First-principles data

r²SCAN gives CoAl [Pm-3m] (tensile loading in the [110] direction, uniaxial stress state) (remark: run without spin, though a magnetic state lies lower at the highest stress) a separation of the cobalt–aluminum neighbours most extended by the load at 0% applied tensile strain of 2.442 Å, a separation of the cobalt–aluminum neighbours most extended by the load at 1% applied tensile strain of 2.456 Å, a separation of the cobalt–aluminum neighbours most extended by the load at 2.5% applied tensile strain of 2.477 Å, a separation of the cobalt–aluminum neighbours most extended by the load at 5% applied tensile strain of 2.514 Å, a separation of the cobalt–aluminum neighbours most extended by the load at 7.5% applied tensile strain of 2.552 Å and a separation of the cobalt–aluminum neighbours most extended by the load at 10% applied tensile strain of 2.591 Å.